Calculated properties

Sr and Si co-doped wurtzite GaN (25% and 25% of cation sites, respectively), fully relaxed, single Ga24Sr12Si12N48 SQS, single domain | hybrid DFT (HSE06) (remark: the same calculation in r2SCAN+rVV10 missed its lab check) | piezoelectric constant d31 -2.1 pm/V | piezoelectric constant d15 0.0 pm/V
Hf0.5Zr0.5O2 (polar orthorhombic, Pca2_1) co-doped with Gd on 6.25% and Ge on 3.12% of cation sites, with charge-compensating vacancies on 1.56% of the O sublattice, unstressed, one Zr15Hf14Gd2GeO63 special quasi-random structure, single-domain, long axis labelled 1, positive 3 along the polarization relative to the fluorite parent phase | hybrid DFT (HSE06) (remark: not checked against measurements) | piezoelectric constant d31 -3.2 pm/V | piezoelectric constant d32 -2.0 pm/V | piezoelectric constant d15 -0.6 pm/V | piezoelectric constant d24 9.4 pm/V
V,N-codoped polar orthorhombic ZrO2 (Pca2₁) with V on 3.12% of cation sites and N on 1.56% of anion sites, unstressed, one Zr31VO63N special quasi-random structure, single-domain, long axis labelled 1, positive 3 along the polarization relative to the fluorite parent phase | hybrid DFT (HSE06) (remark: not checked against measurements) | piezoelectric constant d31 -6.1 pm/V | piezoelectric constant d32 -2.6 pm/V | piezoelectric constant d15 -5.8 pm/V | piezoelectric constant d24 7.5 pm/V
wurtzite-structure Zn0.67Mg0.33O with 12.5% cation-site occupancy by scandium and 6.25% charge-compensating metal-site vacancies, fully relaxed, single Zn23Mg16Sc6O48 SQS, single domain | DFT (r2SCAN) (remark: the same calculation in r2SCAN+rVV10 missed its lab check; uncertain, as one strain is very soft) | piezoelectric constant d31 -20.2 pm/V | piezoelectric constant d15 -6.8 pm/V